First-principles data

We ran r2SCAN+rVV10 on NiMnI2 (space group P-4m2) and found that its volume is 25.6 Å³/atom.